formula	symmetry	system	theory	remark	result	measured
CaCoNiSn2	I-4m2	-	HSE06	-	density of states within about 0.2 eV of the Fermi energy 0.379 states/eV per atom; spin polarisation near the Fermi level 4.45 %; maximum local spin moment 1.834 μ_B	-
Cd1 Fe1 Ir2	Fm-3m	-	PBEsol	-	θD from the mean sound velocity 276.7 K	-
PdPtTe4	Pca21	-	r²SCAN-L	doubtful: it includes the strain energy of another functional's geometry	formation enthalpy -0.25 eV atom⁻¹	-
Bi4 S3	R-3m	-	r²SCAN-L	doubtful: it includes the strain energy of another functional's geometry	formation enthalpy -0.29 eV atom⁻¹	-
K1 Sb1 Se2	P4/mbm	-	LAK	-	formation enthalpy -0.49 eV atom⁻¹	-
Ag2BiAlSe4	C2/m	-	HSE06	-	calculated lowest direct band-gap energy E_dir 1.527 eV	-
RbScTe2	P63/mmc	-	r2SCAN	-	elastic tensor component C13 18.87 GPa; elastic tensor component C33 59.73 GPa; elastic tensor component C44 20.01 GPa; VRH Poisson's ratio 0.250; polycrystalline longitudinal sound velocity 3.533 km s⁻¹; transverse elastic wave velocity in the polycrystal 2.039 km s⁻¹	-
Cr6FeCoB4	Amm2	-0.8% biaxial strain in the (001) plane	PET-OMat-S (machine-learned potential)	-	ΔE vs. the undeformed cell 1.749 meV per atom; mean in-plane normal stress in the tension-positive convention -3.971 GPa	-
Co3 Ti2 Zn1	P-3m1	-	PBEsol+DMFT	-	largest persistent d-electron local moment in the paramagnet 0.351 μ_B; maximum equal-time d-shell moment 1.626 μ_B; mass enhancement m*/m 1.493	-
Al3 S1 Se3	R-3m	-	SevenNet-0 (machine-learned potential)	without LO-TO splitting	maximum zone-center phonon frequency (no LO-TO splitting) 356 cm⁻¹	-
Ga1 Mn6 Pb5 Zr1	P-6m2	-	LDA	not the ground state	density of states within about 0.4 eV of the Fermi energy 0.717 states/eV per atom; spin polarisation near the Fermi level -12.07 %; maximum local spin moment 2.676 μ_B	-
stannite CCdTS	-	+1% uniaxial strain along [100], other dimensions held	MS0	-	calculated lowest direct band-gap energy E_dir 0.171 eV	unstrained Cu2CdSnS4 (I-42m): band gap = 1.41 eV
Sc2 Se1 Te1	Cm	-	r2SCAN	-	density of states within about 0.4 eV of the Fermi energy 0.638 states/eV per atom; energy relative to the R3m ordering with 40% unlike pairs 83.64 meV per atom	-
Ge1 Hf2 O8 Sn1	Imm2	-	r2SCAN	-	density ρ 8.068 g/cc; avg. NN distance rNN 1.970 Å	-
Hg1 Pb5 Se6	C2/m	-	SCAN0	-	calculated bandgap 1.38 eV	-
Hf3 N4 Nb3 O6	Amm2	-	PBEsol+DMFT	-	largest persistent d-electron local moment in the paramagnet 0.339 μ_B; maximum equal-time d-shell moment 1.575 μ_B; mass enhancement m*/m 1.248	-
Ag4 Au3 Mg2	C2/m	-	r2SCAN	-	formation enthalpy -0.28 eV atom⁻¹	-
ruthenium(VIII) oxide (RuO4)	I-42m	-	rev-vdW-DF2	-	elastic tensor component C33 25.36 GPa; elastic tensor component C44 11.54 GPa; VRH Poisson's ratio 0.217	-
Ti4SnS10	C2/m	on the lattice of Hf4SnS10	HSE06+D3(BJ)	-	calculated lowest direct band-gap energy E_dir 1.381 eV	-
Ta2 Zn1	Fmmm	+1% uniaxial strain along [010]	PBEsol	-	power reflection coefficient at 589 nm 54.55 %; refractive index at 589 nm 3.035; Im(ñ) at 589 nm 3.230; refractive index at 193 nm 1.520; Im(ñ) at 193 nm 2.591	-
trisilver phosphide (Ag3P)	Pm-3m	-	r2SCAN	-	effective mass of electrons 0.29 m0	-
As1 Ga4 P1 Sb2	Amm2	at 1 GPa	SevenNet-0 (machine-learned potential)	-	V/N 25.3 Å^3/atom	-
Al3 Ni1 Ru2	P4/mmm	-1.6% uniaxial strain along [001]	r2SCAN	-	strain averaged over the two transverse directions 0.489 %	-
magnesium metasilicate post-perovskite	Cmcm	-	SevenNet-0 (machine-learned potential)	-	formation enthalpy -2.59 eV atom⁻¹	MgSiO3 (I): formation enthalpy = -1548.9 kJ/mol (298.15 K, HF solution calorimetry)
Au1 In3 Pt1	P2/m	-	r2SCAN	-	formation enthalpy -0.39 eV atom⁻¹	-
Co2 Mn1	I4/mcm	-	PBEsol	-	density ρ 8.869 g/cc; avg. NN distance rNN 2.201 Å; lattice constant a 5.536 Å; c 4.223 Å; average nearest-neighbor distance at the 10-coordinate Mn site 2.322 Å	-
Cl6 Ni1 Pb1	R-3	-	optB88-vdW	without LO-TO splitting	maximum zone-center phonon frequency (no LO-TO splitting) 319 cm⁻¹	-
Al1 Co1 Li1 Nb1	F-43m	-	r2SCAN	-	V/N 12.9 Å^3/atom	-
As2 S3 Sb4 Te1	Cm	-1.6% uniaxial strain along [010]	rev-vdW-DF2	doubtful: the gap is so narrow that the bands may be crossed or inverted	calculated lowest direct band-gap energy E_dir 0.072 eV	-
LaTlInBiSe4	P2/m	-	PBEsol	-	formation enthalpy -0.85 eV atom⁻¹	-
Nb5Sb	Cmmm	-	r²SCAN+SOC	-	V/N 18.5 Å^3/atom	-
BeHg6Te7	R3	-	PET-OMAD-S (machine-learned potential)	-	lowest ω_opt(Γ) (< 0 if imaginary) 23.72 cm⁻¹	-